| Formula | Space group | Functional | Remark | Result |
|---|---|---|---|---|
| Bi4MnSe7 | C2/m | r²SCAN+rVV10 | has imaginary modes | most imaginary phonon frequency -19 cm-1; highest phonon frequency 229 cm-1; highest longitudinal phonon frequency at gamma 229 cm-1 |
| BaTeSe | C2 | r²SCAN+rVV10 | - | polar well depth upper bound 19.0 meV/atom; non-polar reference's energy above the crystal 19.0 meV/atom |